Calculated properties

DD-r²SCAN run on baddeleyite-type HfO₂, vacancy–W complex (V_{Hf}–W_{Hf}), total magnetization (μB): 2 for q = +2, 1 for q = +1 (remark: the same atoms are lower as another defect; the pair isn't bound at some charges; such barriers missed their lab check, and real ones can be far lower) finished: E_b (Marcus), electron capture, q = +2 = 2.03 eV
r²SCAN molecular dynamics run on InGaZnO4, recoiling O atom, layered, Ga/Zn-ordered structure, axes b < a < c, bonded to 2 Ga and 2 Zn, 182-atom cell at 0 K, kicked along [0.08 1 0.03], 40° from pointing at a bonded neighbour, on a line that passes 0.6 Å from the O atom 3.2 Å ahead (remark: may be off, as a trajectory didn't conserve energy well) finished: maximum excursion d_max of the primary knock-on atom (PKA) following a recoil of 15.7 eV = 2.74 Å, maximum excursion d_max of the primary knock-on atom (PKA) following a recoil of 17.2 eV = 3.92 Å